Calculated properties

At the DFT (r2SCAN) level, Sn interface diffusion at the Mo(110) ∥ TiN(111) CSL interface (Ti termination) (14:13 supercell match, relative rotation 0.8°, with the strain (0.2% and -2.7%) applied to TiN) (remark: this method missed its lab check; an idealized interface) shows a relative stability of substitutional Sn (energy above the lowest-energy Sn state there) of 0.00 eV and an energy of substitutional Sn paired with an Mo-site vacancy, relative to the lowest-energy Sn state there of 2.15 eV.